First-principles data

At the PET-OMat-S (machine-learned potential) level, Ca4PBr5 (space group C2/m) shows a B_0 of 21 GPa.